| crystal | symmetry | theory | formation enthalpy [eV per atom] |
|---|---|---|---|
| Nb1 Re1 | Pm3̄m | DFT (r2SCAN) | -0.36 |
| Cs2GeSe3 | C2/m | r²SCAN+rVV10 | -1.07 |
| Br9 Cr2 Cs3 K1 | P3̄m1 | r²SCAN+U+rVV10 | -1.55 |
| Au2 Cu1 Sn4 | C2/m | DFT (r2SCAN) | -0.07 |
| Ba3InP | C2/m | r²SCAN+rVV10 | -0.82 |
| MnCu7Zn4 | P-1 | DFT (r2SCAN) | -0.07 |
| La6Ir3Au2 | C2/m | DFT (r2SCAN) | -0.82 |
| Mn3 Rh4 Ta1 | P4/mmm | DFT (r2SCAN) | -0.57 |
| Br1 Ce1 H2 S2 | P2₁/m | DFT (r2SCAN) | -1.27 |
| Rb2GaSb2 | Pnma | r²SCAN+rVV10 | -0.54 |
| Heusler YPd₂Sb | - | DFT (r2SCAN) | -0.89 |
| Cl1 Hg2 In1 | Cmcm | r²SCAN+rVV10 | -0.48 |
| Mo3 W4 | C2/m | DFT (r2SCAN) | 0.00 |
| Co3RhAl4 | P4/mmm | DFT (r2SCAN) | -0.69 |
| Cs2PbZnCl6 | Fm-3m | r²SCAN+rVV10 | -1.83 |
| Li1 Po2 Rb1 Zn1 | I4̄m2 | r²SCAN+rVV10 | -0.82 |
| HfNi4Sn | F-43m | DFT (r2SCAN) | -0.36 |
| Au2 Br3 Cs6 I1 | C2/m | r²SCAN+rVV10 | -1.37 |
| Ca1 K1 P1 S4 | P2₁/m | r²SCAN+rVV10 | -1.34 |
| Ga1 Pt1 S1 | P2₁ | DFT (r2SCAN) | -0.58 |
| Ga1 Hf2 Rh3 | P3̄m1 | DFT (r2SCAN) | -0.90 |
| Cr2 Fe1 O8 Rb1 | Pnma | r²SCAN+U | -1.80 |
| Mn1 Ni1 O8 P2 | R3 | r²SCAN+U | -2.09 |
| CsNaYCl5 | C2/c | r²SCAN+rVV10 | -2.47 |